Relaxed structures from a DFT study of Zr at the (10-13)[1-210] symmetric tilt grain boundary in hcp Ru

They can include metastable forms and reference structures, such as a clean host or a free molecule. Learned potentials proposed many of the starting structures, and made any amorphous part.

A slab (Ru131Zr), relaxed in r2SCAN with the first 18 atoms held:
132
Lattice="8.1123 0 0 4.0562 8.2173 0 0 0 38.53" pbc="T T F"
Ru 3.381 5.483 18.54
Ru 6.085 5.483 18.54
Ru 8.789 5.483 18.54
Ru 2.029 1.065 18.611
Ru 4.733 1.065 18.611
Ru 7.437 1.065 18.611
Ru 2.029 3.547 19.868
Ru 4.733 3.547 19.868
Ru 7.437 3.547 19.868
Ru 4.733 7.319 19.875
Ru 7.437 7.319 19.875
Ru 10.141 7.319 19.875
Ru 2.029 1.07 21.126
Ru 4.733 1.07 21.126
Ru 7.437 1.07 21.126
Ru 3.381 5.483 21.204
Ru 6.085 5.483 21.204
Ru 8.789 5.483 21.204
Zr 7.437 4.85 6.388
Ru 2.019 0.891 6.478
Ru 4.742 0.891 6.478
Ru 7.437 0.874 6.503
Ru 4.699 4.628 6.694
Ru 10.174 4.633 6.693
Ru 4.751 7.13 7.517
Ru 10.12 7.132 7.516
Ru 7.436 7.235 7.559
Ru 3.38 2.689 7.745
Ru 6.095 2.688 7.729
Ru 8.777 2.689 7.73
Ru 3.38 5.124 8.813
Ru 6.099 5.124 8.792
Ru 8.772 5.124 8.793
Ru 7.436 0.623 8.983
Ru 2 0.667 8.994
Ru 4.759 0.666 8.994
Ru 2.019 3.123 10
Ru 4.739 3.123 10
Ru 7.435 3.11 9.969
Ru 4.736 6.897 10.194
Ru 7.436 6.893 10.179
Ru 10.137 6.897 10.194
Ru 0.672 1.108 11.208
Ru 3.38 1.113 11.207
Ru 6.087 1.107 11.207
Ru 3.38 4.867 11.408
Ru 6.092 4.876 11.42
Ru 8.78 4.877 11.42
Ru 6.084 7.317 12.41
Ru 8.788 7.317 12.41
Ru 11.492 7.31 12.412
Ru 2.026 2.886 12.633
Ru 4.732 2.886 12.633
Ru 7.435 2.887 12.63
Ru 7.436 5.329 13.641
Ru 4.731 5.333 13.652
Ru 10.142 5.333 13.652
Ru 0.675 0.886 13.833
Ru 3.38 0.881 13.82
Ru 6.085 0.887 13.833
Ru 3.38 3.333 14.871
Ru 6.083 3.331 14.87
Ru 8.789 3.331 14.869
Ru 11.492 7.101 15.049
Ru 6.084 7.1 15.051
Ru 8.787 7.099 15.05
Ru 2.03 1.337 16.025
Ru 4.731 1.337 16.025
Ru 7.436 1.336 16.025
Ru 4.732 5.095 16.297
Ru 7.436 5.095 16.295
Ru 10.139 5.095 16.297
Ru 4.732 7.535 17.251
Ru 7.437 7.534 17.251
Ru 10.141 7.535 17.251
Ru 3.379 3.079 17.549
Ru 6.083 3.08 17.549
Ru 8.788 3.08 17.549
Ru 3.379 3.079 22.2
Ru 6.083 3.079 22.199
Ru 8.788 3.079 22.199
Ru 4.733 7.539 22.492
Ru 7.437 7.539 22.492
Ru 10.141 7.539 22.493
Ru 4.733 5.105 23.445
Ru 7.437 5.105 23.445
Ru 10.141 5.105 23.445
Ru 2.029 1.347 23.711
Ru 4.733 1.347 23.711
Ru 7.437 1.347 23.711
Ru 6.085 7.111 24.688
Ru 8.789 7.111 24.688
Ru 11.493 7.111 24.688
Ru 3.381 3.346 24.869
Ru 6.085 3.346 24.869
Ru 8.79 3.346 24.869
Ru 0.676 0.89 25.909
Ru 3.38 0.89 25.909
Ru 6.084 0.89 25.909
Ru 4.733 5.325 26.107
Ru 7.437 5.325 26.107
Ru 10.141 5.325 26.107
Ru 2.029 2.883 27.115
Ru 4.733 2.883 27.115
Ru 7.437 2.883 27.115
Ru 6.085 7.333 27.326
Ru 8.79 7.333 27.326
Ru 11.494 7.333 27.326
Ru 3.381 4.899 28.337
Ru 6.085 4.899 28.336
Ru 8.789 4.899 28.336
Ru 0.676 1.122 28.539
Ru 3.381 1.122 28.539
Ru 6.085 1.122 28.539
Ru 4.733 6.874 29.542
Ru 7.437 6.874 29.542
Ru 10.142 6.874 29.542
Ru 2.029 3.129 29.728
Ru 4.733 3.129 29.728
Ru 7.437 3.129 29.728
Ru 2.03 0.728 30.812
Ru 4.734 0.728 30.812
Ru 7.439 0.728 30.812
Ru 3.381 5.178 30.996
Ru 6.085 5.178 30.997
Ru 8.789 5.178 30.997
Ru 3.381 2.687 31.823
Ru 6.085 2.687 31.823
Ru 8.789 2.687 31.823
Ru 4.734 7.117 32.035
Ru 7.439 7.118 32.035
Ru 10.143 7.118 32.035

A slab (Ru131Zr), relaxed in r2SCAN with the first 18 atoms held:
132
Lattice="8.1123 0 0 4.0562 8.2173 0 0 0 38.53" pbc="T T F"
Ru 3.381 5.483 18.54
Ru 6.085 5.483 18.54
Ru 8.789 5.483 18.54
Ru 2.029 1.065 18.611
Ru 4.733 1.065 18.611
Ru 7.437 1.065 18.611
Ru 2.029 3.547 19.868
Ru 4.733 3.547 19.868
Ru 7.437 3.547 19.868
Ru 4.733 7.319 19.875
Ru 7.437 7.319 19.875
Ru 10.141 7.319 19.875
Ru 2.029 1.07 21.126
Ru 4.733 1.07 21.126
Ru 7.437 1.07 21.126
Ru 3.381 5.483 21.204
Ru 6.085 5.483 21.204
Ru 8.789 5.483 21.204
Ru 2.033 0.894 6.494
Ru 4.737 0.894 6.494
Ru 7.441 0.894 6.494
Ru 4.735 4.677 6.703
Ru 7.439 4.677 6.703
Ru 10.143 4.677 6.703
Ru 4.736 7.17 7.528
Ru 7.44 7.17 7.528
Ru 10.144 7.171 7.528
Ru 3.385 2.72 7.716
Ru 6.089 2.72 7.716
Ru 8.793 2.72 7.716
Ru 3.383 5.122 8.795
Ru 6.087 5.122 8.795
Ru 8.792 5.122 8.795
Ru 2.031 0.651 8.986
Ru 4.735 0.651 8.986
Ru 7.439 0.651 8.986
Ru 2.03 3.118 9.994
Ru 4.734 3.118 9.994
Ru 7.438 3.118 9.994
Ru 4.735 6.897 10.191
Ru 7.439 6.897 10.191
Ru 10.143 6.897 10.191
Ru 0.679 1.117 11.207
Ru 3.383 1.117 11.207
Ru 6.087 1.117 11.207
Ru 3.382 4.873 11.407
Ru 6.086 4.874 11.407
Ru 8.79 4.874 11.407
Ru 6.087 7.313 12.406
Ru 8.791 7.313 12.406
Ru 11.495 7.313 12.406
Ru 2.03 2.889 12.632
Ru 4.734 2.889 12.632
Ru 7.438 2.889 12.632
Ru 4.734 5.336 13.649
Ru 7.438 5.336 13.649
Ru 10.143 5.336 13.649
Ru 0.678 0.889 13.835
Ru 3.382 0.889 13.835
Ru 6.086 0.889 13.835
Ru 3.382 3.334 14.869
Ru 6.086 3.334 14.869
Ru 8.79 3.334 14.869
Ru 6.085 7.102 15.047
Ru 8.789 7.102 15.047
Ru 11.493 7.102 15.047
Ru 2.03 1.336 16.025
Ru 4.734 1.336 16.025
Ru 7.438 1.336 16.025
Ru 4.733 5.094 16.297
Ru 7.437 5.094 16.297
Ru 10.141 5.094 16.297
Ru 4.733 7.535 17.25
Ru 7.438 7.535 17.25
Ru 10.142 7.535 17.25
Ru 3.38 3.08 17.55
Ru 6.084 3.081 17.549
Ru 8.788 3.081 17.549
Ru 3.379 3.081 22.195
Ru 6.083 3.079 22.197
Ru 8.788 3.079 22.196
Ru 4.733 7.538 22.493
Ru 7.437 7.538 22.493
Ru 10.141 7.538 22.493
Ru 4.731 5.102 23.443
Ru 7.437 5.103 23.445
Ru 10.143 5.102 23.443
Ru 2.028 1.347 23.709
Ru 4.734 1.347 23.709
Ru 7.437 1.347 23.711
Ru 6.085 7.109 24.685
Ru 8.789 7.109 24.685
Ru 11.493 7.107 24.69
Ru 3.382 3.338 24.88
Ru 6.086 3.343 24.869
Ru 8.79 3.343 24.869
Ru 0.677 0.88 25.911
Ru 3.381 0.891 25.91
Ru 6.085 0.88 25.911
Ru 4.732 5.324 26.104
Ru 7.438 5.328 26.104
Ru 10.143 5.324 26.104
Ru 2.03 2.882 27.116
Ru 4.732 2.882 27.116
Ru 7.438 2.885 27.115
Ru 6.082 7.338 27.319
Ru 8.794 7.338 27.32
Ru 11.494 7.324 27.334
Ru 3.382 4.886 28.339
Ru 6.09 4.905 28.333
Ru 8.787 4.905 28.333
Ru 0.676 1.119 28.519
Ru 6.087 1.119 28.52
Ru 3.382 1.111 28.55
Ru 4.754 6.869 29.553
Ru 7.438 6.885 29.573
Ru 10.122 6.868 29.552
Ru 2.028 3.132 29.726
Ru 4.734 3.133 29.726
Ru 7.438 3.14 29.734
Ru 2.035 0.728 30.792
Ru 4.732 0.73 30.792
Ru 7.44 0.743 30.801
Ru 6.067 5.128 30.966
Ru 8.809 5.128 30.965
Ru 3.382 5.159 31
Ru 3.381 2.67 31.817
Ru 6.087 2.668 31.84
Ru 8.79 2.668 31.84
Ru 4.662 7.116 32.037
Ru 10.213 7.118 32.037
Zr 7.438 7.105 32.343

A slab (Ru131Zr), relaxed in r2SCAN with the first 18 atoms held:
132
Lattice="8.1123 0 0 4.0562 8.2173 0 0 0 38.53" pbc="T T F"
Ru 3.381 5.483 18.54
Ru 6.085 5.483 18.54
Ru 8.789 5.483 18.54
Ru 2.029 1.065 18.611
Ru 4.733 1.065 18.611
Ru 7.437 1.065 18.611
Ru 2.029 3.547 19.868
Ru 4.733 3.547 19.868
Ru 7.437 3.547 19.868
Ru 4.733 7.319 19.875
Ru 7.437 7.319 19.875
Ru 10.141 7.319 19.875
Ru 2.029 1.07 21.126
Ru 4.733 1.07 21.126
Ru 7.437 1.07 21.126
Ru 3.381 5.483 21.204
Ru 6.085 5.483 21.204
Ru 8.789 5.483 21.204
Ru 2.032 0.894 6.494
Ru 4.736 0.894 6.494
Ru 7.44 0.894 6.494
Ru 4.734 4.676 6.703
Ru 7.438 4.677 6.703
Ru 10.142 4.677 6.703
Ru 4.735 7.17 7.529
Ru 7.439 7.17 7.528
Ru 10.143 7.17 7.528
Ru 3.384 2.72 7.716
Ru 6.088 2.72 7.716
Ru 8.792 2.72 7.716
Ru 3.383 5.122 8.795
Ru 6.087 5.122 8.795
Ru 8.791 5.122 8.795
Ru 2.03 0.651 8.986
Ru 4.735 0.651 8.986
Ru 7.439 0.651 8.986
Ru 2.03 3.118 9.995
Ru 4.734 3.118 9.995
Ru 7.438 3.118 9.995
Ru 4.734 6.897 10.191
Ru 7.439 6.896 10.191
Ru 10.143 6.896 10.191
Ru 0.679 1.117 11.207
Ru 3.383 1.117 11.207
Ru 6.087 1.117 11.207
Ru 3.382 4.874 11.407
Ru 6.086 4.874 11.407
Ru 8.79 4.874 11.407
Ru 6.086 7.313 12.406
Ru 8.79 7.313 12.407
Ru 11.494 7.313 12.406
Ru 2.029 2.889 12.632
Ru 4.733 2.889 12.632
Ru 7.437 2.889 12.632
Ru 4.734 5.336 13.649
Ru 7.438 5.336 13.649
Ru 10.142 5.336 13.649
Ru 0.678 0.889 13.835
Ru 3.382 0.889 13.834
Ru 6.086 0.889 13.835
Ru 3.382 3.334 14.869
Ru 6.086 3.334 14.869
Ru 8.79 3.334 14.869
Ru 6.085 7.102 15.047
Ru 8.789 7.102 15.047
Ru 11.493 7.102 15.046
Ru 2.029 1.335 16.025
Ru 4.734 1.336 16.025
Ru 7.438 1.336 16.025
Ru 4.733 5.094 16.297
Ru 7.437 5.094 16.297
Ru 10.141 5.094 16.297
Ru 4.733 7.535 17.251
Ru 7.437 7.535 17.251
Ru 10.141 7.535 17.25
Ru 3.379 3.08 17.548
Ru 6.085 3.08 17.548
Ru 8.788 3.081 17.55
Ru 3.38 3.082 22.194
Ru 6.083 3.081 22.193
Ru 8.788 3.077 22.2
Ru 4.733 7.538 22.495
Ru 7.438 7.539 22.492
Ru 10.141 7.539 22.492
Ru 4.733 5.1 23.448
Ru 7.436 5.101 23.443
Ru 10.142 5.101 23.443
Ru 2.03 1.347 23.706
Ru 4.733 1.336 23.719
Ru 7.437 1.347 23.706
Ru 6.086 7.104 24.696
Ru 8.789 7.108 24.695
Ru 11.492 7.104 24.696
Ru 3.382 3.343 24.869
Ru 6.086 3.343 24.869
Ru 8.79 3.342 24.873
Ru 0.676 0.884 25.9
Ru 3.382 0.89 25.905
Ru 6.083 0.889 25.904
Ru 4.733 5.322 26.116
Ru 7.436 5.328 26.096
Ru 10.144 5.329 26.096
Ru 2.03 2.888 27.12
Ru 4.734 2.881 27.121
Ru 7.437 2.888 27.12
Ru 6.09 7.329 27.315
Ru 11.49 7.328 27.315
Ru 8.79 7.324 27.353
Ru 3.37 4.895 28.348
Ru 6.097 4.895 28.347
Ru 8.79 4.906 28.334
Ru 0.677 1.115 28.522
Ru 3.39 1.123 28.523
Ru 6.077 1.123 28.522
Ru 4.734 6.879 29.519
Ru 7.437 6.87 29.552
Ru 10.143 6.87 29.553
Ru 2.023 3.125 29.749
Ru 4.734 3.118 29.735
Ru 7.444 3.126 29.749
Ru 2.047 0.715 30.744
Ru 7.421 0.714 30.742
Ru 4.734 0.705 30.807
Ru 3.425 5.158 30.986
Ru 6.043 5.157 30.986
Zr 8.79 5.063 31.387
Ru 3.356 2.673 31.837
Ru 6.111 2.672 31.838
Ru 8.789 2.471 31.904
Ru 4.735 7.117 32.011
Ru 7.391 7.212 32.091
Ru 10.191 7.212 32.09

A slab (Ru132Zr), relaxed in r2SCAN with the first 18 atoms held:
133
Lattice="8.1123 0 0 4.0562 8.2173 0 0 0 38.53" pbc="T T F"
Ru 3.381 5.483 18.54
Ru 6.085 5.483 18.54
Ru 8.789 5.483 18.54
Ru 2.029 1.065 18.611
Ru 4.733 1.065 18.611
Ru 7.437 1.065 18.611
Ru 2.029 3.547 19.868
Ru 4.733 3.547 19.868
Ru 7.437 3.547 19.868
Ru 4.733 7.319 19.875
Ru 7.437 7.319 19.875
Ru 10.141 7.319 19.875
Ru 2.029 1.07 21.126
Ru 4.733 1.07 21.126
Ru 7.437 1.07 21.126
Ru 3.381 5.483 21.204
Ru 6.085 5.483 21.204
Ru 8.789 5.483 21.204
Zr 8.79 6.697 5.383
Ru 4.734 0.924 6.431
Ru 2.028 0.883 6.479
Ru 7.441 0.883 6.479
Ru 4.734 4.649 6.7
Ru 7.44 4.649 6.666
Ru 10.138 4.649 6.666
Ru 7.398 7.133 7.528
Ru 10.182 7.133 7.529
Ru 4.734 7.168 7.54
Ru 3.384 2.708 7.744
Ru 6.084 2.708 7.745
Ru 8.791 2.696 7.69
Ru 3.378 5.126 8.789
Ru 6.09 5.126 8.789
Ru 8.79 5.12 8.759
Ru 2.021 0.671 8.989
Ru 4.733 0.661 8.966
Ru 7.447 0.671 8.988
Ru 2.031 3.121 9.995
Ru 4.733 3.114 9.996
Ru 7.435 3.121 9.995
Ru 4.733 6.91 10.201
Ru 7.442 6.9 10.208
Ru 10.136 6.9 10.208
Ru 0.678 1.119 11.211
Ru 3.382 1.116 11.2
Ru 6.086 1.116 11.2
Ru 3.38 4.875 11.404
Ru 6.085 4.875 11.404
Ru 8.789 4.88 11.396
Ru 6.084 7.315 12.408
Ru 8.79 7.32 12.418
Ru 11.495 7.314 12.408
Ru 2.029 2.889 12.629
Ru 4.733 2.888 12.629
Ru 7.437 2.889 12.629
Ru 4.733 5.334 13.648
Ru 7.438 5.335 13.648
Ru 10.142 5.335 13.649
Ru 0.677 0.89 13.836
Ru 3.381 0.888 13.832
Ru 6.085 0.888 13.832
Ru 3.382 3.334 14.868
Ru 6.085 3.334 14.868
Ru 8.79 3.334 14.871
Ru 6.084 7.102 15.047
Ru 8.789 7.101 15.048
Ru 11.493 7.101 15.047
Ru 2.03 1.337 16.025
Ru 4.733 1.338 16.026
Ru 7.437 1.337 16.024
Ru 4.732 5.098 16.301
Ru 7.436 5.095 16.297
Ru 10.141 5.095 16.297
Ru 4.733 7.537 17.251
Ru 7.437 7.536 17.252
Ru 10.141 7.536 17.251
Ru 8.788 3.08 17.548
Ru 3.379 3.082 17.551
Ru 6.084 3.082 17.551
Ru 3.379 3.079 22.199
Ru 6.083 3.079 22.198
Ru 8.788 3.079 22.199
Ru 4.733 7.538 22.492
Ru 7.437 7.538 22.492
Ru 10.141 7.538 22.492
Ru 4.733 5.104 23.445
Ru 7.437 5.104 23.445
Ru 10.141 5.104 23.445
Ru 2.029 1.346 23.71
Ru 4.733 1.346 23.71
Ru 7.437 1.346 23.711
Ru 6.085 7.109 24.687
Ru 8.789 7.109 24.688
Ru 11.494 7.11 24.687
Ru 3.381 3.345 24.869
Ru 6.086 3.345 24.869
Ru 8.79 3.345 24.869
Ru 0.676 0.889 25.908
Ru 3.381 0.889 25.908
Ru 6.085 0.889 25.908
Ru 4.733 5.324 26.107
Ru 7.438 5.324 26.107
Ru 10.142 5.324 26.107
Ru 2.029 2.882 27.115
Ru 4.733 2.882 27.115
Ru 7.437 2.882 27.115
Ru 6.086 7.332 27.326
Ru 8.79 7.332 27.326
Ru 11.494 7.332 27.326
Ru 3.382 4.897 28.336
Ru 6.086 4.897 28.336
Ru 8.79 4.897 28.336
Ru 0.677 1.12 28.539
Ru 3.381 1.12 28.539
Ru 6.085 1.12 28.539
Ru 4.734 6.872 29.542
Ru 7.438 6.872 29.542
Ru 10.142 6.872 29.542
Ru 2.03 3.127 29.727
Ru 4.734 3.127 29.727
Ru 7.438 3.127 29.727
Ru 2.031 0.726 30.811
Ru 4.735 0.726 30.811
Ru 7.439 0.726 30.811
Ru 3.381 5.176 30.996
Ru 6.086 5.176 30.996
Ru 8.79 5.176 30.996
Ru 3.381 2.685 31.822
Ru 6.085 2.685 31.822
Ru 8.79 2.685 31.822
Ru 4.735 7.116 32.035
Ru 7.439 7.116 32.034
Ru 10.143 7.116 32.034
